Calculated properties

Compound & Symmetry & Case & Functional & Remark & Result \\
\hline
TiMoC & No. 109 & (110) facet, 7.5 Å film & DFT-r2SCAN & - & work function 3.49 eV \\
In$_3$As$_2$Sb & No. 36 & (010) facet, 11.4 Å film & r²SCAN+SOC & doubtful: it includes the strain energy of another functional's geometry & surface energy σ 0.47 J/m² \\